{"compound": "CaZn3SeTe3", "space_group": "R3m", "system": "at p = 6 GPa", "method": "DD-RSH-CAM", "calculated energy band gap [eV]": 3.10}
{"compound": "AgCNSe", "space_group": "Pnnm", "system": "fixed AgCNS cell", "method": "evGW0@r2SCAN", "calculated energy band gap [eV]": 3.44}